First-principles data

When a (11-20) slab of Ca1 O1 S1 Zn1 (space group No. 186) (7.5 Å thick layer) is calculated with PBEsol, the electron affinity χ is 2.36 eV.

Measurements on CuI (γ, F-43m) find a hole mass of 1.4 m_e. When beta-CuI (space group No. 164) is calculated with r²SCAN+D3(BJ), the orientationally averaged effective hole mass (harmonic average) is 0.729 m_e.